Calculated properties

- (101) surface of α-cristobalite SiO₂ with a single-silanol density of 4.9 nm⁻², Si atom (in a molecule with no bond to the surface; bonded to 3 O and C) of intact adsorbed SiMe(OMe)3, coverage 0.61 per nm²: r2SCAN+rVV10 shortest bond length Si-O 1.63 Å, longest bond length Si-O 1.64 Å, bond length Si-C 1.85 Å, height above the adsorbate-free surface's top heavy atom 2.1 Å
- substitutional Hf on the Mo site in the Mo(110)/amorphous Al₂O₃/Mo(110) stack with 6.2 extra O atoms per nm², in the electrode's outer plane at interface 1, at a site bonded to 6 Mo + 3 O, 8.9×10¹³ per cm²: r²SCAN (remark: one site in one model; not checked against measurements) formation energy at the electrode's Fermi level (against hcp Hf and bcc Mo) -2.62 eV